In experiments on ZnSe (F-43m), the electron affinity is 3.9 eV. ZnSe(010) (Pmmn, orthorhombic) (12.3 Å thick layer) was studied in HSE06, where its EA equals 3.50 eV.

A 2D slab of SnZnSeTe (P63mc, hexagonal) (2 layers thick) was studied in HSE06 (remark: doubtful), where its EA equals 5.44 eV.

Within HSE06, a (010) thin film of K2NaGaAs2 (ca. 7 Å thick, outermost potassium exchanged for rubidium) is found to have an EA of 0.99 eV.

The (10-11) surface of YScO3 (R-3) (9.1 Å film) was studied in r²SCAN+D3(BJ)-ATM, where its EA equals 1.16 eV.

SrPtO3(10-11) (R-3, rhombohedral) (9.2 Å thick layer) was studied in BLYP, where its EA equals 4.54 eV.

MgPb3SnS5(11-20) (R3m, rhombohedral) (6.1 Å thick layer) was studied in r²SCAN, where its EA equals 3.82 eV.

Cs2Cd2SnTe4(010) (C2/m, monoclinic) (9.3 Å thick layer) was studied in HSE06, where its EA equals 2.48 eV.

CaZn2Sb2(10-11) (P-3m1, trigonal) (10.2 Å thick layer) was studied in LDA, where its EA equals 3.88 eV.

Within PBEsol, In5NP4(11-20) (R3m, rhombohedral) (6.1 Å thick layer) is found to have an EA of 4.45 eV.

Within optB88-vdW, a 2D slab of LiAlP2S6 is found to have an EA of 3.51 eV.

InSbO3(11-20) (R3m, rhombohedral) (11.9 Å thick layer) was studied in HSE06 (remark: doubtful: the cells may differ in a second way, such as a distortion that only some of them made, so their differences needn't come from the stated change), where its EA equals 3.45 eV.

Within r²SCAN, a (010) thin film of ordered Mg0.5Hg0.5S (roughly 9 angstroms thick, using the ordered phase's crystallographic axes, outermost mercury atoms replaced by cadmium) is found to have an EA of 4.16 eV.

Y2MnAsO8(100) (I-4m2, tetragonal) (7.1 Å thick layer) was studied in PBEsol, where its EA equals 4.96 eV.

A (001) film of Pb3S2Br2 (about 8 Å thick (on the ordered crystal's own axes), with I for the outermost Br) was studied in HSE06, where its EA equals 3.46 eV.

CaSn2Te3(11-20) (P-3m1, trigonal) (6.7 Å thick layer) was studied in HISS, where its EA equals 4.02 eV.

Within LDA, the (110) surface of YScIn2N4 (P4mm) (9.4 Å film) is found to have an EA of 3.51 eV.

Within r²SCAN, SrCuBiSe3(010) (P21/m, monoclinic) (6.1 Å thick layer) is found to have an EA of 3.63 eV.

BaMnWO6(11-20) (P312, trigonal) (5.1 Å thick layer) was studied in HSE06, where its EA equals 4.50 eV.

The (010) surface of LiSnBr3 (P21/m) (8.6 Å film) was studied in MS2, where its EA equals 3.06 eV.

AuCuSeS3(001) (P21/m, monoclinic) (15.3 Å thick layer) was studied in PBEsol, where its EA equals 4.58 eV.

Within LDA, HgZn4S2Te3(11-20) (R3m, rhombohedral) (6.2 Å thick layer) is found to have an EA of 3.74 eV.

Sr2CeO4(100) (Pbam, orthorhombic) (15.2 Å thick layer) was studied in r²SCAN, where its EA equals 2.90 eV.

SrS3(100) (P-421m, tetragonal) (16.6 Å thick layer) was studied in LDA, where its EA equals 4.09 eV.

The (001) surface of CaSnF6 (Fm-3m) (12.7 Å film) was studied in PBEsol, where its EA equals 4.15 eV.